Simulation summary

* monoclinic Hg2MgTe3 [Cc]: DFT (PBEsol) lowest optical-branch frequency at the BZ center (negative for an imaginary mode) 19.63 cm-1
* orthorhombic Al2Cu2Y [Fmmm]: DFT (PBEsol) (remark: doubtful) cell length c 9.805 angstrom
* GeSi3 [P-4m2], (100) surface, 13.6 Å film, hydrogen-capped: DFT-LDA electron affinity 3.6 eV
* orthorhombic NiCo4 (001) [Immm], 18.3-Å-thick slab: GAM electron work function 4.1 eV
* tetragonal ZnRh3Hf4 (100) [I4/mmm], 6.9-Å-thick slab: DFT (r2SCAN) average nearest-neighbour interatomic distance 2.698 angstrom, separation of the closest pair of atoms 2.592 angstrom
* CaGe2 [P-3m1], Sr substituting for Ca (7-fold site), 1 in 12: DFT (PBEsol) substitution energy 0.1 eV
* wolframite-type scandium orthotantalate (110) [P2/c], 3.7-Å-thick slab: HSE03 electron affinity 2.7 eV
* monoclinic BaSbAs2 [C2/m]: hybrid DFT (HSE06) calculated band gap 0.0 eV